As measured, ZnO (P63mc) has an electron affinity of 4.45 eV. PBE predicts that the (110) surface of ZnO [F-43m] (6.5 Å film) has an electron affinity of 4.6 eV.
PBE predicts that ZnMg3O4(110) [P4/mmm] (8.5 Å thick layer) has an electron affinity of 2.5 eV.
Experiment gives ZnS (phase not stated) an electron affinity of 3.9 eV (300 K). revPBE+D3 predicts that 6H-ZnS(10-10) (7.5 Å thick layer) has an electron affinity of 3.7 eV.
r2SCAN+rVV10 predicts that a sheet of LaYGeI2 [R3m] (1 layer) (remark: doubtful) has an electron affinity of 4.5 eV.
PBE gives double perovskite WZnSr2O6(010) [P2_1/c] (5.6 Å thick layer) an electron affinity of 2.3 eV.
LDA gives a nanosheet of BiSbTe3 [Cm] (1-layer) an electron affinity of 4.5 eV.
LDA gives a nanosheet of PbPTe3 [R-3] (1-layer) an electron affinity of 4.3 eV.
LDA predicts that a sheet of AlP has an electron affinity of 3.2 eV.